Simulation summary

formula	symmetry	method	polycrystalline longitudinal sound velocity [km/s]	aggregate shear-wave velocity VS [km/s]	elastic-constant Debye temperature TD [K]
La2Cu2Al3Ga3	C2	PBEsol	5.210	3.062	380.2
Cs2TaBr6	Fm-3m	MACE-MPA-0 (machine-learned potential)	1.819	0.978	96.30
MgVCo2	P4/mmm, tetragonal	PBEsol	6.078	3.335	476.7
Nb3S	Pm-3n, cubic	PET-OMAD-S (machine-learned potential)	5.418	2.701	360.1